Within optPBE-vdW, Zr2Ta2AlC3 (P3m1) is found to have a D(E) averaged from about 0.4 eV below to about 0.4 eV above E_F of 0.340 states/eV per atom.
Within HSE03, a neutral C interstitial in Cu3Si (C2/m) (32-atom cell) is found to have a D(E) averaged from about 0.4 eV below to about 0.4 eV above E_F of 0.218 states/eV per atom.
Within HSE06, Ga on the Zn site in Sc3Cu2Zn3 (P-62m) (sublattice concentration 1/9) is found to have a D(E) averaged from about 0.4 eV below to about 0.4 eV above E_F of 0.600 states/eV per atom.
Within vdW-DF3-opt1, Tl on the In site in Ti4InN2S (P-6m2) (sublattice concentration 1/4) is found to have a D(E) averaged from about 0.4 eV below to about 0.4 eV above E_F of 0.506 states/eV per atom.
A neutral Si vacancy (site 2 of 2) in Ta2MoSi2C5 (P3m1) (40-atom host supercell) was studied in HSE06, where its D(E) averaged from about 0.4 eV below to about 0.4 eV above E_F equals 0.340 states/eV per atom.
Within PBEsol, Gd substituting for La in LaYIrZn (F-43m) (1 in 8) is found to have a D(E) averaged from about 0.4 eV below to about 0.4 eV above E_F of 0.594 states/eV per atom, a spin polarization near the Fermi level of -0.73 %, a net spin magnetisation per cell of 7.086 μB and a max. atomic spin moment m_s of 6.998 μB.
A neutral Ti-on-Te antisite defect in ordered Hf0.75Ti0.25Se1.5Te0.5 (P2/m) (24-atom host supercell) was studied in HSE06+D3(BJ) (remark: doubtful: a missing or small moment may come from starting with too little spin, or none), where its D(E) averaged from about 0.4 eV below to about 0.4 eV above E_F equals 0.363 states/eV per atom.
Within LDA, Sb on the Si site in CsCl-type FeSi (sublattice concentration 1/16) is found to have a D(E) averaged from about 0.4 eV below to about 0.4 eV above E_F of 0.652 states/eV per atom.